{"compound": "Mo2Ir3Zn", "space_group": "P4/mmm", "method": "OFR2", "energy of formation [eV/atom]": -0.3}
{"compound": "Cr5Mo2", "space_group": "I4/mmm", "method": "revTPSS", "remark": "doubtful: it includes the strain energy of another functional's geometry", "energy of formation [eV/atom]": 0.1}
{"compound": "Fe2Co4AlGa", "space_group": "P4/nmm", "method": "SevenNet-l3i5 (machine-learned potential)", "energy of formation [eV/atom]": -0.3}
{"compound": "ordered Sn0.5Si0.5O2", "space_group": "P312", "system": "P312 configuration, 88% heteroatomic pairs", "method": "rSCAN", "remark": "doubtful: it includes the strain energy of another functional's geometry", "energy of formation [eV/atom]": -2.2}
{"compound": "Re3S5Se", "space_group": "P3m1", "method": "LDA", "remark": "doubtful: it includes the strain energy of another functional's geometry", "energy of formation [eV/atom]": -0.4}
{"compound": "LaPtGe2Si", "space_group": "I4mm", "method": "r²SCAN", "energy of formation [eV/atom]": -0.8}
{"compound": "CaMnF6", "space_group": "P312", "method": "r²SCAN", "energy of formation [eV/atom]": -3.3}
{"compound": "HfTa2SiC4", "space_group": "P3m1", "method": "LAK", "energy of formation [eV/atom]": -0.1}